r2SCAN predicts that a freestanding 0.46 nm thick membrane with (10-10) surface orientation, made of Al3Ir (space group P63/mmc) (4 atomic layers, both faces Al-terminated, 300 K, current along [1-210], by projection on atomic spheres) (remark: partly reconstructed from the ideal cut) has a proportion of the total ballistic conductance G_bal in atomic plane 1 from the top (a plane of aluminum) of 12.4 % and a relative contribution of atomic layer 2 from the top (aluminum and iridium) to the ballistic conductance of 37.6 %.
r2SCAN+rVV10 predicts that the reaction N-AlMeCl* + N → N-AlCl(CH2)* + NH (hydrogen abstraction by a radical; following N-H* + AlMe2Cl → N-AlMeCl* + CH4; the grafted Al is bonded to one N and one NH2 of the surface) on AlN(10-10) terminated by Al–NH2 and N–H groups (one per surface Al and N, respectively) (0.93 nm² cell) has an E_HOMO (slab, vs. vacuum, before reaction) of -5.77 eV, a slab ε_LUMO referenced to the vacuum level (before reaction) of -1.59 eV, a position of the slab's highest filled level on the vacuum scale following the reaction and release of any volatile product of -5.65 eV and a post-reaction slab LUMO (vs. vacuum, any volatile product removed) of -2.75 eV.